Calculated properties

1. rhombohedral HfZrWMo3 intermetallic in R3m: r²SCAN N(E) within ~0.4 eV of EF 0.500 states/eV per atom
2. hexagonal magnesium manganese tin germanide (MgMn6SnGe5) in P-6m2: r²SCAN crystal density 7.111 g/cm³, mean nearest-neighbour (NN) spacing 2.576 Å, a 5.182 Å, c-axis lattice parameter 8.391 Å, mean separation ⟨d⟩ between tin and its 6 closest neighbors 2.643 Å, mean separation ⟨d⟩ between germanium and its 6 closest neighbors 2.608 Å
3. B2NP in P3m1, (11-20) surface, 10.1 Å film: HSE E_vac − E_CBM 3.7 eV
4. tetragonal Fe2CoPd intermetallic in P4/mmm, (110) slab, 5.8 Å film: GGA-PBE work function Φ 4.7 eV